{"compound": "MgCdZn2Se2S2", "space_group": "C2", "method": "HSE06 hybrid DFT", "shortest Se nearest-neighbour distance [angstrom]": 2.484, "d_max from Se to its first coordination shell [angstrom]": 2.627}
{"compound": "InGa2Te2Se", "space_group": "Cm", "method": "r2SCAN+D3(BJ)", "shortest Se nearest-neighbour distance [angstrom]": 2.461, "d_max from Se to its first coordination shell [angstrom]": 2.661}
{"compound": "ordered HfSe1.5Te0.5", "space_group": "Cm, monoclinic", "method": "r2SCAN+D3(BJ)", "shortest Se nearest-neighbour distance [angstrom]": 2.654, "d_max from Se to its first coordination shell [angstrom]": 2.683}
{"compound": "Sn3GeSe4", "space_group": "Pm", "method": "r2SCAN+rVV10", "shortest Se nearest-neighbour distance [angstrom]": 2.544, "d_max from Se to its first coordination shell [angstrom]": 2.789}